DFT results

ZnInGaO4 [R3m], Zr on In's site; DD-RSH-CAM (remark: a further charge may be stable; this method missed its lab check); highest stable charge state 1 e; lowest stable charge state q 0.00 e
Ta at the symmetric (10-12)[1-210] tilt GB in Ru (hcp), substitutional at Ru site, 2.92 solute atoms/nm²; LAK + Landauer transport (remark: the same calculation in r2SCAN missed its lab check on pure metals' clean boundaries; may not be converged); solute-induced increase in specific grain boundary resistance -0.006 fΩ m²; ASR (area-specific resistance) 0.544 fΩ m²; mean electron reflection probability 48.7 %; Landauer conductance divided by cross-sectional area 0.8952 ×10¹⁵ S/m²
α-quartz SiO2 [P3221], interstitial Si, charge +3, spin 1/2, about C1 symmetry, nucleus: O with 3 Si at 1.71 to 1.77 Å, 1.77 Å from the atom with the most spin; r2SCAN on HSE06 geometries (remark: this charge is never the stable one); nuclear quadrupole coupling constant of ¹⁷O 5.70 MHz; atomic spin population (Voronoi partitioning) 0.066 electrons
free-standing HfO2 slab (parent phase: tetragonal P42/nmc, orientation: (001), cation layers: 6), surface cell repeated 1 by 2, nothing adsorbed, indexed using cell edges of 3.6, 3.6 and 5.2 Å; r2SCAN on r2SCAN+rVV10 geometries (remark: not checked against measurements); parent-crystal ΔE vs. bulk monoclinic (P21/c) 147.5 meV per cation